Simulation summary

Calculations on the PbBaSSe (11$\bar{2}$0) surface in #160 (4.5 Å thick film) with SevenNet-0 (machine-learned potential) yield a surface energy σ of 0.27 J/m².

Calculations on PbCsI$_{2}$Cl in #123 with PBE yield a cell volume per atom of 47.3 Å^3/atom.

With PBE, we obtain for Al$_{3}$Ga$_{2}$As$_{5}$ in #119 an E$_{form}$ of -0.43 eV atom⁻¹.

Calculations on an ultrathin sheet of Janus PtSSe (1 ML) with LDA (remark: doubtful) yield an electron affinity χ of 5.06 eV.

Calculations on an ultrathin sheet of Ga$_{2}$In$_{2}$Te$_{2}$SeS with HSE06 yield an ionization potential (IP) of 6.05 eV.

With PBE+D3(BJ), we obtain for SnVSe$_{4}$ in #12 a DOS within ~0.2 eV of E$_{F}$ of 0.588 states/eV per atom, a degree of spin polarisation around E$_{F}$ of 40.75 % and a largest local magnetic moment (spin contribution) of 0.940 μ_B.

Calculations on the (11-20) surface of AlCu in P-6m2 (9.7 Å film) with vdW-DF-cx yield a DOS within ~0.2 eV of E$_{F}$ of 0.282 states/eV per atom.

Calculations on the CrB-type NiB (001) surface (10.4 Å thick film) with PBEsol yield a surface energy σ of 2.82 J/m².

With PBEsol, we obtain for an ultrathin sheet of InAgI$_{4}$ in #10 (3 monolayers) a calculated min. direct gap of 0.625 eV.

Calculations on HfZr2Se6 in P-31m with PET-OMat-S+D3(BJ) (machine-learned potential) yield an E$_{form}$ of -1.34 eV atom⁻¹.

Calculations on Mg3Zn2CdO6 in Pm with r²SCAN yield a CBM effective mass of 0.28 m₀.

With PBE, we obtain for Cu3AgO2 in R-3m (remark: doubtful) an ε$_{∞}$ (isotropic average) of 8.746 and a zero-frequency electronic refractive index (directional average) of 2.957.